Simulation summary

BCl* dissociation to B* and Cl* on the Mo(321) surface | optB88-vdW//rev-vdW-DF2 (remark: the same calculation in rev-vdW-DF2 missed its lab check) | E<sub>a</sub> from the adsorbed reactant 0.02 eV
the reaction Ru(cyclo[CH2CHCHCHCHCH])(C6H6)* → Ru(C6H6)* + cyclo[CH2CHCHCHCHCH]* on Ru(10-11) | optB88-vdW//rev-vdW-DF2 (remark: the same calculation in rev-vdW-DF2 missed its lab check) | E<sub>a</sub> from the adsorbed reactant 0.29 eV
the reaction CoH(tmeda)Cl* → Co(tmeda)Cl* + H* on Al/Co-terminated CoAl(110), tmeda: tetramethylethylenediamine | rev-vdW-DF2 (remark: this method missed its lab check; the program warned about an electronic state) | E<sub>a</sub> from the adsorbed reactant 0.30 eV
Si(CH<sub>3</sub>)(OH)* dissociation into CH<sub>3</sub>* and SiOH* on W(110) | optB88-vdW//rev-vdW-DF2 (remark: the same calculation in rev-vdW-DF2 missed its lab check) | E<sub>a</sub> from the adsorbed reactant 0.64 eV
CHC(O)O* dissociation into CO<sub>2</sub>* and CH* on Rh(111) | RPBE//rev-vdW-DF2 | E<sub>a</sub> from the adsorbed reactant 0.46 eV
cleavage of adsorbed SiF<sub>2</sub>N(CH<sub>3</sub>)<sub>2</sub> into adsorbed SiFN(CH<sub>3</sub>)<sub>2</sub> and one F adatom on the Si-terminated (021) face of TiSi<sub>2</sub> in the C49 structure (lattice constants ordered a < c < b) | optB88-vdW//rev-vdW-DF2 (remark: the same calculation in rev-vdW-DF2 missed its lab check) | E<sub>a</sub> from the adsorbed reactant 0.59 eV
*MoOBr<sub>3</sub> → *MoOBr<sub>2</sub> + *Br on t-MoSi<sub>2</sub>(112) (tetragonal phase, Si-terminated) | RPBE//rev-vdW-DF2 | E<sub>a</sub> from the adsorbed reactant 0.32 eV
decomposition of chemisorbed or physisorbed CH<sub>3</sub>NCH to surface-bound CH<sub>3</sub>NC and H on Co/Si-terminated CoSi(100) | rev-vdW-DF2 (remark: this method missed its lab check) | E<sub>a</sub> from the adsorbed reactant 0.97 eV